Formula, Symmetry, Case, Method, Remark, Result
unsupported 8-cation-layer (101) slab cleaved from ferroelectric o-Hf0.5Zr0.5O2 (Pca21), -, "c as the polar axis, Hf layers alternating with Zr layers, each surface carrying 3 adsorbed H2O per 37 Å²", one-shot HSE06 on r2SCAN+rVV10 orbitals and geometries, not checked against measurements; it may have no barrier to the lower form; sensitive to the arrangement of H; only metastable, "change in ionisation energy from the bare film (from the bulk band edge, mean of both faces) -0.63 eV"
"amorphous mixed oxide of indium, gallium and zinc in the atomic proportions 2:1:3", -, "In atom (bonded to 5 O; 3.23 Å from the defect) at an O vacancy holding one H (charge +1; as H on metal; the missing O was bonded to 2 In and 2 Zn; nearest metals In at 1.9 Å, Zn at 1.9 Å, In at 2.4 Å, Zn at 2.4 Å and Zn at 3.7 Å)", LAK on r2SCAN geometries, "such values missed their lab check, which had only other elements; a learned potential made the glass", quadrupole coupling C_Q of ¹¹⁵In -259 MHz
bare rutile TiO2(110), -, "etch step Cl2(g) → Cl (on 1 O) + Cl (on 1 Ti) (Cl2 breaking its Cl-Cl bond), 1.15 nm² cell", r2SCAN+rVV10, sensitive to the slab's thickness, zero-point correction to the activation barrier (from the adsorbed state) -0.02 eV; zero-point correction to the transition-state energy (relative to the separated reactants) 0.00 eV; zero-point correction to the adsorption energy before reaction 0.03 eV; zero-point correction to the reaction energy (from the separated reactants to the product) 0.02 eV
Al at the Σ9 (114)[1-10] symmetric tilt grain boundary in bcc Mo, -, "most stable site, one solute atom per 0.84 nm²", DFT-r2SCAN, -, shortest Al-Mo distance from the solute 2.58 Å; Bader charge of the Al solute 1.10 e; Voronoi volume of the Al solute 14.8 Å³
"amorphous mixed oxide of indium, gallium and zinc in the atomic proportions 4:2:3", -, "In atom (neighbours O at 2.02, 2.06, 2.07 and 2.19 Å; nearest metal In at 3.14 Å; 4.83 Å from the defect) at an O vacancy (charge +1; the missing O was bonded to 1 In, 1 Ga and 1 Zn; nearest metals In at 1.5 Å, Zn at 2.1 Å, Zn at 2.8 Å, Ga at 3.2 Å and Ga at 3.4 Å)", HSE06 on r2SCAN geometries, not checked against measurements; a learned potential made the glass; this method's Ga and In couplings were 30 to 70% too small in two measured radicals; the isotropic part lacks core polarization; this form is never the stable one in HSE06, isotropic ¹¹⁵In hyperfine coupling 113 MHz; principal ¹¹⁵In hyperfine value (smallest in size) 108 MHz; principal ¹¹⁵In hyperfine value (middle in size) 109 MHz; principal ¹¹⁵In hyperfine value (largest in size) 121 MHz
alpha-calcium difluoride, -, S_F defect, DFT-HSE06, the host's gap may be too narrow; not checked against measurements, transition level above valence band (+3/+1) 2.66 eV; transition level below conduction band (+3/+1) 6.79 eV; transition level above valence band (+1/0) 3.95 eV; transition level below conduction band (+1/0) 5.49 eV; transition level above valence band (0/-1) 4.78 eV; transition level below conduction band (0/-1) 4.66 eV
"a 5-atom Pt cluster on a free monolayer of MoS2, with one top S in 16 missing", -, lowest flat-lying form, r2SCAN+rVV10, the flat form isn't level, shortest Pt-Pt distance within the cluster 2.55 Å; shortest distance to a surface S atom 2.21 Å; net Bader charge on the cluster -0.37 e; net Hirshfeld spin moment on the cluster 1.4 μB; adhesion energy against the free cluster frozen in this shape (positive if bound) 7.69 eV
lanthanum ytterbium oxide perovskite, -, -, DFT (LDA), -, static dielectric constant (at 0 K) 31
non-crystalline W45N30O25, -, static configuration from a melt quench, r2SCAN + Kubo-Greenwood on PBEsol geometries, "this method missed its lab check on glasses; the true value may be far higher, owing to localization; not fully relaxed; a learned potential made the glass", residual resistivity 403 μΩ cm
RuSi (ruthenium monosilicide), Pm-3m, (211) surface plane, optB88-vdW//rev-vdW-DF2, not checked against measurements, work function 4.8 eV
bare GaAs (110) substrate, -, "surface Ga atom (bonded to 3 As, and to Cl and Hf of the adsorbate; 0.6 Å below the adsorbate-free surface's top heavy atom) beside intact adsorbed HfCl4, surface coverage 0.74 nm⁻²", PBEsol ΔSCF on r2SCAN+rVV10 geometries, "its lab check passed, but had no case like this; its calibration, in a metal, may not carry over", "core-level Ga 2p3/2 binding energy (from the vacuum level of the adsorbate-free surface, calibrated to one measured line) 1121.89 eV"
bare (-111)-oriented monoclinic HfO2 surface, -, "ordered monolayer of the phosphonic acid C12H27O3P (R-PO(OH)2 → RPO3H* + H*, R = dodecyl, H* on a surface anion), 4.58 molecules/nm², 2 per cell", rev-vdW-DF2, "not checked against measurements; a proton has passed between the heads, so the equation gives their average form", "reaction energy per molecule (from the uncoated surface and the gas, negative if favourable) -3.51 eV; reaction energy per area (from the uncoated surface and the gas, negative if favourable) -16.1 eV/nm²"
gaseous NbOBr⁻, -, "quartet, anion of: bromooxoniobium", B2GP-PLYP-D3(BJ)//ωB97X-D3(BJ), "the doublet is spin-contaminated, so the true gap may differ much", electronic energy of the doublet relative to the quartet 0.30 eV
gaseous Zr(SiH3)Cl3, -, name: trichloro(silyl)zirconium, PBE0-D3(BJ)//ωB97X-D3(BJ), not checked against measurements, vertical ionization energy 9.46 eV; adiabatic ionization energy 8.79 eV; vertical electron affinity 1.39 eV; adiabatic electron affinity 1.80 eV; anion vertical detachment energy 2.19 eV
the gas-phase dissociative ionization e⁻ + SiF(NH2)2 → SiF(NH2) + NH2⁺ + 2 e⁻, -, -, ωB97M-V//ωB97X-D3(BJ), not checked against measurements, thermochemical threshold energy at 0 K 13.44 eV
ZnInGaO4 (IGZO), R3m, Ag_Ga defect, DFT-r2SCAN, -, Bader charge of the Ag atom (defect charge 0) 1.18 e; Bader charge of the Ag atom (defect charge -1) 0.96 e
"amorphous mixed oxide of indium, gallium and zinc in the atomic proportions 5:1:3", -, "In atom (neighbours O at 2.04, 2.07, 2.11, 2.17 and 2.56 Å; nearest metal Ga at 3.22 Å; 2.47 Å from the defect) at an O vacancy (charge +2; the missing O was bonded to 3 In; nearest metals In at 2.1 Å, In at 2.4 Å, In at 2.5 Å, Ga at 3.1 Å and Zn at 3.5 Å)", DFT-r2SCAN, "not checked against measurements; a learned potential made the glass; without the cell's charged background, about 0.2 eV higher per unit of positive charge; with the core hole its sign may differ", initial-state In 1s binding-energy shift (relative to its element's mean in the defect-free film) 0.37 eV; initial-state In 1s binding-energy shift (relative to the same atom without the defect) 0.89 eV
zircon-type ZrSiO4, -, "Va_Zr defect, charge +1, spin 1/2, about C1 symmetry, nucleus: Zr with 8 O at 2.09 to 2.30 Å, 4.21 Å from the atom with the most spin", r2SCAN on HSE06 geometries, the state is in doubt; the isotropic part is numerically unsure by about 3 MHz; the isotropic part lacks core polarization; in a test radical the isotropic part was over 25% off the all-electron value, isotropic ⁹¹Zr hyperfine coupling a 0.80 MHz
bare W(110), -, "reaction C5H14NSi* + H2O → SiMe3(NMe2) + OH* at a full inhibitor layer of (dimethylamino)trimethylsilane (bound by SiMe3(NMe2) → SiC5H14N* + ½ H2; 2.0 per nm²), 1.48 nm² cell", r2SCAN+rVV10, this method missed its lab check on layers' densities and losses, "activation barrier (from the adsorbed state) 0.61 eV; transition-state energy (relative to the separated reactants) 0.29 eV; reaction energy (from the separated reactants to the adsorbed products) -0.66 eV; reaction energy (from the separated reactants to the separated products) 0.43 eV; reaction energy (from the separated reactants to the separated products, with the surface annealed) 0.10 eV; desorption energy of the gaseous product 1.09 eV"
conversion of [Ge(OH)4] to [Ge(C2H2O3)(OH)2(H2O)] in water with uptake of C2H4O3 and release of H2O, -, "ligand, in any protonation state: glycolate", r2SCAN-D4/SMD//B3LYP-D4 with no outer waters, "not checked against measurements, and ωB97M-V/SMD's mean absolute error on binding constants is 8.1 log units", log10 of the equilibrium constant at 25 °C -0.5
"Zn-doped m-Hf0.5Zr0.5O2 (P21/c), 3.12 cat% Zn, with 1.56% compensating O vacancies", -, "polar-phase (001) in-plane lattice, ε_∥ = +2%, this phase in its lowest-energy epitaxial orientation, single quasirandom Zr16Hf15ZnO63 supercell", r2SCAN+rVV10, -, effective coordination number of Zn 5.3; mean bond length of Zn 2.109 Å; effective coordination number of Hf 6.6; mean bond length of Hf 2.122 Å; effective coordination number of Zr 6.6; mean bond length of Zr 2.135 Å
the (212) twin boundary in C11b WSi2, -, -, DFT-r2SCAN, -, "radius of the largest interstitial hole, to the nearest nucleus 2.11 Å"
"C at the [1-210](10-11) STGB in hcp Ru (tilt axis [1-210], boundary plane (10-11))", -, "on the Ru site under the strongest compression, 1 solute/0.66 nm²", DFT-r2SCAN, this method missed its lab check, segregation energy from an interstitial site in bulk Ru (negative if bound) 0.94 eV
adsorbate-free β-Si3N4(0001), -, "surface Si atom (bonded to 4 N; 0.6 Å below the adsorbate-free surface's top heavy atom) beside reacted WF6 (split into F4W (on N and Si) and 2 × F (on Si)), surface coverage 0.67 nm⁻²", HSE06 ΔSCF on r2SCAN+rVV10 geometries, "its lab check passed, but had no case like this; the surface is metastable, as it has a lower form; other products may be lower", "core-level Si 2p3/2 binding energy (from the vacuum level of the adsorbate-free surface, calibrated to one measured line) 107.72 eV; core-level Si 2p3/2 binding-energy shift (relative to the substrate's own line) 0.91 eV"
"Si0.5Ge0.5(100), with OH on each dimer's Si and H on its Ge, on alternate sides of the row", -, "recoil ejection of H from the surface, outermost H coordinated to 1 O of the surface, kicked straight out along the normal, lateral cell area 1.22 nm², 0 K", HSE06 on r2SCAN geometries, not checked against measurements, frozen-atom removal energy (to take neutral H far away with every atom frozen) 4.68 eV
silyl-transfer reaction WOCl4 + SiHCl3 → WO(SiCl3)Cl3 + HCl in the gas phase, -, -, r2SCAN-D4//ωB97X-D3(BJ), not checked against measurements, "activation enthalpy at 298 K (from separated reactants, singlet path) 143.3 kJ/mol"
"initially bare Cu(111), then modified (added F: 1.5 per nm²)", -, "recoil ejection of CuF from the surface, kick along the outward normal to the group CuF as a whole with ligands that it shared with its neighbours, which has 9 Cu-Cu and 2 F-Cu bonds to the surface and whose Cu lies 1.40 Å below the highest atom, 0.66 nm² cell at 0 K", r2SCAN molecular dynamics, "this method missed its lab check on differences between elements' cohesive energies; may be off, as the trajectory didn't conserve energy well; the threshold for a recoil of one of its atoms alone could be quite different", threshold recoil energy 5.16 eV; ratio of the threshold recoil energy to the frozen-atom removal energy 0.99
SiO2 on pseudomorphic Si0.5Ge0.5(001) with the in-plane lattice constant of Si, -, "Si dangling bond (backed by two Si and one Ge, a centre of the Pb family) near the interface, 0.9 Å into the Si0.5Ge0.5 from interface 1, total charge +1, reaction: Si-H + H on an anion → bare Si + H2", DFT-HSE06, one path at one site in one model; the reactants have a lower arrangement; this method missed its lab check, forward barrier 0.63 eV; reaction energy (final less initial state) 0.43 eV
YReB4, Pbam, "r²SCAN geometry, c < a < b setting", r2SCAN + Boltzmann transport with a constant mean free path, not checked against measurements, "transverse orbital magnetoresistance Δρ/ρ (averaged over three axes, with field times mean free path at 100 T nm) 2.7 %; transverse orbital magnetoresistance Δρ/ρ (averaged over three axes, with field times mean free path at 1000 T nm) 62 %; longitudinal orbital magnetoresistance Δρ/ρ (averaged over three axes, with field times mean free path at 100 T nm) 1.0 %; longitudinal orbital magnetoresistance Δρ/ρ (averaged over three axes, with field times mean free path at 1000 T nm) 18 %"
Hf(HN(CH3)2)Cp(NH) adsorbed on Hf/N-terminated HfN(100), -, -, rev-vdW-DF2, the program warned about an electronic state, shortest bond from adsorbate Hf to surface N 2.25 Å; shortest bond from adsorbate Hf to surface Hf 3.10 Å; shortest bond from adsorbate C to surface Hf 2.77 Å; shortest bond from adsorbate N to surface Hf 2.11 Å; longest Hf-N bond length within the adsorbate 2.38 Å; C-N bond length within the adsorbate 1.48 Å
PSG with a cation fraction P/(P + Si) of 1/9 (model Si32P4O74), -, "reaction Si-O + NH3 → Si-NH2 + H-O of one molecule with one Si-O bond, attack on Si bonded to 4 O, cleaving one typical 1.6 Å bond to O that bridges 2 Si at 161°", transition-state theory on r2SCAN+rVV10, not checked against measurements; the glass is a bond-switching model; the attacked bond doesn't fully break; no tunnelling or back reaction, "log10 of the prefactor in s⁻¹ (including the zero-point term, 25 °C) 11.2; log10 of the rate constant in s⁻¹ (once the molecule is beside the bond, 400 °C) -7.2; log10 of the rate per bond in s⁻¹ (in equilibrium with the gas at 1 bar, 400 °C) -10.4; log10 of the prefactor in s⁻¹ (including the zero-point term, 400 °C) 10.7; log10 of the rate constant in s⁻¹ (once the molecule is beside the bond, 900 °C) 0.2; log10 of the rate per bond in s⁻¹ (in equilibrium with the gas at 1 bar, 900 °C) -3.9"
diamond cubic Si, Fd-3m, "B on Si's site next to interstitial Ni, net spin 1 μB at charge 0 and 0 μB at charge -1", DFT-HSE06, "other motions may carry the capture; such barriers missed their lab check, and real ones can be far lower", Marcus capture barrier (electron capture at charge 0) 0.33 eV